Simulation summary

At the LDA level, La–Al co-doped polar o-phase ZrO2 (Pca2_1) with La on 3.12% and Al on 3.12% of cation sites, compensated by vacancies on 1.56% of O sites (stress-free, one Zr30LaAlO63 SQS, monodomain, 1 = long axis, 3 = polarization direction with fluorite as the nonpolar reference) (remark: not checked against measurements) shows a piezoelectric constant d33 of -4.9 pm/V, a piezoelectric constant d31 of 0.0 pm/V, a piezoelectric constant d32 of -4.0 pm/V, a piezoelectric constant d15 of -1.7 pm/V, a piezoelectric constant d24 of 7.3 pm/V and a piezoelectric constant d33,f of a clamped film (along c) of -6.26 pm/V. According to PBEsol, wurtzite-type AlN with calcium substituted on 12.5% and tin on 12.5% of the cation sites (unstressed single-domain crystal, disorder represented by a single Al36Ca6Sn6N48 quasirandom cell) (remark: the same calculation in r2SCAN+rVV10 missed its lab check) has a piezoelectric constant d33 of 8.8 pm/V, a piezoelectric constant d31 of -3.8 pm/V, a piezoelectric constant d15 of -4.5 pm/V and a piezoelectric constant d33,f of a clamped film (along c) of 5.90 pm/V. According to LDA, Y–Sc co-doped polar o-phase ZrO2 (Pca2_1) with Y on 3.12% and Sc on 3.12% of cation sites, compensated by vacancies on 1.56% of O sites (stress-free, one Zr30YScO63 SQS, monodomain, 1 = long axis, 3 = polarization direction with fluorite as the nonpolar reference) (remark: not checked against measurements) has a piezoelectric constant d33 of -3.3 pm/V, a piezoelectric constant d31 of 0.0 pm/V, a piezoelectric constant d32 of -2.8 pm/V, a piezoelectric constant d15 of -1.4 pm/V, a piezoelectric constant d24 of 9.8 pm/V and a piezoelectric constant d33,f of a clamped film (along c) of -4.28 pm/V. According to HSE06, AlN (wurtzite), B content 16.7% of all cation sites, adjacent basal planes filled in turn by B (single-domain configuration, supercell of Al40B8N48, σij = 0 for all components) (remark: the same calculation in r2SCAN+rVV10 missed its lab check) has a piezoelectric constant d33 of 5.3 pm/V, a piezoelectric constant d31 of -2.1 pm/V, a piezoelectric constant d15 of -2.9 pm/V and a piezoelectric constant d33,f of a clamped film (along c) of 4.13 pm/V. According to r2SCAN+rVV10, ZrO2 (polar orthorhombic, Pca2_1) with Al on 6.25% of cation sites and O-site vacancies of which 1.56% of O sites are compensating and 1.56% uncompensated (stress-free, one Zr30Al2O62 SQS, monodomain, 1 = long axis, 3 = polarization direction with fluorite as the nonpolar reference) (remark: not checked against measurements; uncertain, as one strain is very soft) has a piezoelectric constant d33 of -3.9 pm/V, a piezoelectric constant d31 of -6.3 pm/V, a piezoelectric constant d32 of -2.1 pm/V, a piezoelectric constant d15 of -10.8 pm/V and a piezoelectric constant d24 of 11.5 pm/V. At the PBEsol level, Cd-doped wurtzite ZnO with Cd on 25% of cation sites (unstressed single-domain crystal, disorder represented by a single Zn36Cd12O48 quasirandom cell) (remark: the same calculation in r2SCAN+rVV10 missed its lab check; the gap is narrow, which makes responses unsure) shows a piezoelectric constant d33 of 16.9 pm/V, a piezoelectric constant d31 of -8.2 pm/V, a piezoelectric constant d15 of -17.2 pm/V and a piezoelectric constant d33,f of a clamped film (along c) of 7.47 pm/V. According to HSE06, HfO2 (polar orthorhombic, Pca2_1) with Sc on 6.25% of cation sites and O-site vacancies of which 1.56% of O sites are compensating and 3.12% uncompensated (stress-free, one Hf30Sc2O61 SQS, monodomain, 1 = long axis, 3 = polarization direction with fluorite as the nonpolar reference) (remark: not checked against measurements) has a piezoelectric constant d33 of -2.2 pm/V, a piezoelectric constant d31 of -3.4 pm/V, a piezoelectric constant d32 of -1.3 pm/V, a piezoelectric constant d15 of -3.5 pm/V, a piezoelectric constant d24 of 5.5 pm/V and a piezoelectric constant d33,f of a clamped film (along c) of -3.47 pm/V. At the HSE06 level, wurtzite GaN with Ca on 4.17% of the cation sites and Ta on 2.08% of the cation sites (stress-free, one quasi-random Ga45Ca2TaN48 cell, single domain) (remark: the same calculation in r2SCAN+rVV10 missed its lab check) shows a piezoelectric constant d33 of 3.3 pm/V, a piezoelectric constant d31 of -1.6 pm/V, a piezoelectric constant d15 of -3.1 pm/V and a piezoelectric constant d33,f of a clamped film (along c) of 2.37 pm/V. According to r²SCAN, Be-doped wurtzite Zn0.67Mg0.33O with Be on 16.7% of cation sites (unstressed single-domain crystal, disorder represented by a single Zn24Mg16Be8O48 quasirandom cell) (remark: the same calculation in r2SCAN+rVV10 missed its lab check) has a piezoelectric constant d33 of 12.3 pm/V, a piezoelectric constant d31 of -5.6 pm/V, a piezoelectric constant d15 of -7.9 pm/V and a piezoelectric constant d33,f of a clamped film (along c) of 6.52 pm/V. According to r2SCAN+rVV10, hexagonal wurtzite Al0.83Sc0.17N with compensating cation and N vacancies at sublattice site fractions of 4.17% and 4.17% respectively (unstressed single-domain crystal, disorder represented by a single Al38Sc8N46 quasirandom cell) has a piezoelectric constant d33 of 16.1 pm/V, a piezoelectric constant d31 of -5.8 pm/V, a piezoelectric constant d15 of -2.8 pm/V and a piezoelectric constant d33,f of a clamped film (along c) of 10.13 pm/V. According to PBEsol, Al–Gd co-doped polar o-phase ZrO2 (Pca2_1) with Al on 3.12% and Gd on 3.12% of cation sites, compensated by vacancies on 1.56% of O sites (stress-free, one Zr30AlGdO63 SQS, monodomain, 1 = long axis, 3 = polarization direction with fluorite as the nonpolar reference) (remark: not checked against measurements) has a piezoelectric constant d33 of -2.7 pm/V, a piezoelectric constant d31 of -2.9 pm/V, a piezoelectric constant d32 of -2.8 pm/V, a piezoelectric constant d15 of -2.8 pm/V, a piezoelectric constant d24 of 12.1 pm/V and a piezoelectric constant d33,f of a clamped film (along c) of -4.47 pm/V. At the HSE06 level, La-doped wurtzite Al0.75Sc0.25N with La on 16.7% of cation sites (unstressed single-domain crystal, disorder represented by a single Al28Sc12La8N48 quasirandom cell) (remark: the same calculation in r2SCAN+rVV10 missed its lab check) shows a piezoelectric constant d33 of 17.4 pm/V, a piezoelectric constant d31 of -7.5 pm/V, a piezoelectric constant d15 of -7.4 pm/V and a piezoelectric constant d33,f of a clamped film (along c) of 9.36 pm/V. At the r²SCAN level, wurtzite GaN with Sc on 25% of the cation sites, with the dopants filling whole columns along c (stress-free, Ga36Sc12N48 cell, single domain) (remark: the same calculation in r2SCAN+rVV10 missed its lab check) shows a piezoelectric constant d33 of 6.9 pm/V, a piezoelectric constant d31 of -2.9 pm/V, a piezoelectric constant d15 of -3.2 pm/V and a piezoelectric constant d33,f of a clamped film (along c) of 4.64 pm/V. At the r²SCAN level, wurtzite-type AlN with magnesium substituted on 12.5% and germanium on 12.5% of the cation sites (unstressed single-domain crystal, disorder represented by a single Al36Mg6Ge6N48 quasirandom cell) (remark: the same calculation in r2SCAN+rVV10 missed its lab check) shows a piezoelectric constant d33 of 5.1 pm/V, a piezoelectric constant d31 of -2.1 pm/V, a piezoelectric constant d15 of -2.8 pm/V and a piezoelectric constant d33,f of a clamped film (along c) of 3.90 pm/V. At the LDA level, polar orthorhombic (Pca21) HfO2 with Sn on 3.12% of the cation sites (stress-free, one Hf31SnO64 SQS, monodomain, 1 = long axis, 3 = polarization direction with fluorite as the nonpolar reference) (remark: not checked against measurements) shows a piezoelectric constant d33 of -2.6 pm/V, a piezoelectric constant d31 of -1.8 pm/V, a piezoelectric constant d32 of -1.7 pm/V, a piezoelectric constant d15 of -1.9 pm/V, a piezoelectric constant d24 of 7.0 pm/V and a piezoelectric constant d33,f of a clamped film (along c) of -3.80 pm/V. According to r2SCAN+rVV10, HfO2:(Ca,Nb) in the polar Pca2₁ phase, on 3.12% and 6.25% of cation sites respectively (stress-free, one Hf29Nb2CaO64 SQS, monodomain, 1 = long axis, 3 = polarization direction with fluorite as the nonpolar reference) (remark: not checked against measurements) has a piezoelectric constant d33 of -2.0 pm/V, a piezoelectric constant d31 of -3.0 pm/V, a piezoelectric constant d32 of -1.9 pm/V, a piezoelectric constant d15 of -2.4 pm/V, a piezoelectric constant d24 of 7.3 pm/V and a piezoelectric constant d33,f of a clamped film (along c) of -3.50 pm/V. At the r²SCAN level, ZrO2:(La,F) in the polar Pca2₁ phase, 6.25% cation-site La and 3.12% anion-site F (stress-free, one Zr30La2O62F2 SQS, monodomain, 1 = long axis, 3 = polarization direction with fluorite as the nonpolar reference) (remark: not checked against measurements) shows a piezoelectric constant d33 of -2.1 pm/V, a piezoelectric constant d31 of -5.0 pm/V, a piezoelectric constant d32 of -2.1 pm/V, a piezoelectric constant d15 of -4.6 pm/V, a piezoelectric constant d24 of 10.0 pm/V and a piezoelectric constant d33,f of a clamped film (along c) of -4.21 pm/V. According to PBEsol, wurtzite Al0.83Sc0.17N with Ga on 33.3% of the cation sites (stress-free, one quasi-random Al24Ga16Sc8N48 cell, single domain) (remark: the same calculation in r2SCAN+rVV10 missed its lab check) has a piezoelectric constant d33 of 8.5 pm/V, a piezoelectric constant d31 of -3.5 pm/V, a piezoelectric constant d15 of -3.5 pm/V and a piezoelectric constant d33,f of a clamped film (along c) of 5.59 pm/V. At the PBEsol level, Sc-doped wurtzite GaN with Sc on 12.5% of cation sites (unstressed single-domain crystal, disorder represented by a single Ga42Sc6N48 quasirandom cell) (remark: the same calculation in r2SCAN+rVV10 missed its lab check) shows a piezoelectric constant d33 of 4.8 pm/V, a piezoelectric constant d31 of -2.2 pm/V, a piezoelectric constant d15 of -3.5 pm/V and a piezoelectric constant d33,f of a clamped film (along c) of 3.31 pm/V. According to LDA, HfO2:(Sc,P) in the polar Pca2₁ phase, on 9.38% and 9.38% of cation sites respectively (stress-free, one Hf26Sc3P3O64 SQS, monodomain, 1 = long axis, 3 = polarization direction with fluorite as the nonpolar reference) (remark: not checked against measurements; functionals disagree widely) has a piezoelectric constant d33 of 1.0 pm/V and a piezoelectric constant d33,f of a clamped film (along c) of -0.92 pm/V. At the LDA level, Gd-doped wurtzite Al0.83Sc0.17N with Gd on 8.33% of cation sites (unstressed single-domain crystal, disorder represented by a single Al36Sc8Gd4N48 quasirandom cell) (remark: the same calculation in r2SCAN+rVV10 missed its lab check) shows a piezoelectric constant d33 of 16.8 pm/V, a piezoelectric constant d31 of -6.5 pm/V, a piezoelectric constant d15 of -3.8 pm/V and a piezoelectric constant d33,f of a clamped film (along c) of 9.68 pm/V. At the r²SCAN level, polar orthorhombic (Pca21) Hf0.5Zr0.5O2 with Te on 6.25% of the cation sites (stress-free, one Hf15Zr15Te2O64 SQS, monodomain, 1 = long axis, 3 = polarization direction with fluorite as the nonpolar reference) (remark: not checked against measurements) shows a piezoelectric constant d33 of -0.9 pm/V, a piezoelectric constant d31 of -4.4 pm/V, a piezoelectric constant d32 of -1.7 pm/V, a piezoelectric constant d15 of -3.7 pm/V, a piezoelectric constant d24 of 7.4 pm/V and a piezoelectric constant d33,f of a clamped film (along c) of -2.64 pm/V. At the r²SCAN level, wurtzite-type AlN with lithium substituted on 2.08% and silicon on 4.17% of the cation sites (unstressed single-domain crystal, disorder represented by a single Al45Si2LiN48 quasirandom cell) (remark: the same calculation in r2SCAN+rVV10 missed its lab check) shows a piezoelectric constant d33 of 5.1 pm/V, a piezoelectric constant d31 of -2.1 pm/V, a piezoelectric constant d15 of -2.5 pm/V and a piezoelectric constant d33,f of a clamped film (along c) of 3.93 pm/V. At the LDA level, o-HfO2:Si (Pca2₁, 12.5% of cations) with the dopants filling successive neighbouring cation planes stacked along [100] (fully relaxed Hf28Si4O64 supercell, single-domain, x_1 along the long axis and x_3 along P, with P referenced to fluorite) (remark: not checked against measurements) shows a piezoelectric constant d33 of -2.5 pm/V, a piezoelectric constant d31 of -0.7 pm/V, a piezoelectric constant d32 of -2.0 pm/V, a piezoelectric constant d15 of -1.0 pm/V, a piezoelectric constant d24 of 9.7 pm/V and a piezoelectric constant d33,f of a clamped film (along c) of -3.48 pm/V.